Simulation summary

Within HSE06, PbZnTe2 [P-4m2, No. 115] (in the unit cell of HgZnTe2) is found to have a theoretical band gap E_g of 0.6 eV.
Sn2Zn5S6Se [R3m, No. 160] was studied in LDA, where its theoretical band gap E_g equals 0.0 eV.
An isolated sheet of GeSSe (isotropic in-plane strain of +1%) was studied in WC (remark: doubtful), where its E_vac − E_VBM equals 6.4 eV.
PbCdSeTe [Amm2] (at 8 GPa) was studied in SevenNet-l3i5 (machine-learned potential), where its V/N equals 26 Å³ per atom.